Ti2Pt2GeSi [R3m], (0001)-plane biaxial strain: -2% by DFT-LDA => theoretical minimum direct band gap 1.180 eV
AuS [C2/m] by B3PW91 => theoretical minimum direct band gap 2.686 eV
Cu2ZrCl6 [R3] by rVV10 => theoretical minimum direct band gap 1.673 eV
RbScTe2 [R-3m], under uniaxial strain of -1% in the [1-100] direction by HSE => theoretical minimum direct band gap 2.207 eV
KScO2 [P63/mmc] by HISS => theoretical minimum direct band gap 6.943 eV
Ca2MoO5 [C2], pressure: 3 GPa by LDA+U => theoretical minimum direct band gap 3.371 eV
CaBi2SnO6 [R3], under uniaxial strain of +1% in the [11-20] direction by r2SCAN+D3(BJ)-ATM => theoretical minimum direct band gap 3.569 eV
SnGe3Se4 [P3m1] by r2SCAN+rVV10 (remark: doubtful: it relaxed to a cell whose proportions differ from the given one's by over 8%) => theoretical minimum direct band gap 1.076 eV
Al4As2PSb [I-4] by HSE => theoretical minimum direct band gap 1.748 eV
wurtzite InSb [P63mc], applied [1-100]–[0001] shear of +5.4% by HSE (remark: doubtful: the gap is so narrow that the bands may be crossed or inverted) => theoretical minimum direct band gap 0.191 eV [experimental value: unstrained InSb (sphalerite, F-43m): band gap 0.17 eV (300 K, direct)]
HfSSe [P3m1], at 8 GPa by HSE06+D3(BJ) => theoretical minimum direct band gap 1.559 eV
CuHg2InSe4 [I-4], +1% biaxial strain in the (001) plane, other dimensions held by HSE => theoretical minimum direct band gap 0.246 eV, E(ε) − E(0) 1.951 meV atom⁻¹, mean in-plane normal stress in the tension-positive convention 1.131 GPa